According to PBEsol+DMFT at 600 K with a fixed double counting, paramagnetic, Ti3VMn2C [F-43m] has a paramagnetic DMFT band gap of 0.0 eV, a mass renormalisation factor within DMFT of 1.67, a DMFT-calculated electronic heat capacity coefficient per f.u. of 24.0 mJ/(mol K²), a largest instantaneous local magnetic moment along one axis from DMFT of 2.56 μB and a maximum persistent local magnetic moment along one axis in the paramagnetic state (DMFT) of 1.48 μB.
According to r2SCAN+DMFT at 600 K, paramagnetic, Sr2RuNbO6 [I4122] (double counting: following, bands: r2scan, kelvin: 600) has a paramagnetic DMFT band gap of 0.0 eV.
At the r2SCAN+DMFT at 600 K with J = 0.1 eV, paramagnetic level, KBaNbMoO6 [I4122] (j: 0.1, double counting: following, bands: r2scan, kelvin: 600) shows a paramagnetic DMFT band gap of 0.0 eV, a mass renormalisation factor within DMFT of 1.42, a DMFT-calculated electronic heat capacity coefficient per f.u. of 18.0 mJ/(mol K²), a maximum persistent local magnetic moment along one axis in the paramagnetic state (DMFT) of 0.41 μB and a largest instantaneous local magnetic moment along one axis from DMFT of 1.59 μB.
According to PBEsol+DMFT at 600 K with a fixed double counting, paramagnetic, Co9Si [R-3m] (double counting: fixed, bands: pbesol, kelvin: 600) has a paramagnetic DMFT band gap of 0.0 eV, a mass renormalisation factor within DMFT of 3.43, a DMFT-calculated electronic heat capacity coefficient per f.u. of 356.8 mJ/(mol K²), a maximum persistent local magnetic moment along one axis in the paramagnetic state (DMFT) of 1.36 μB and a largest instantaneous local magnetic moment along one axis from DMFT of 1.78 μB.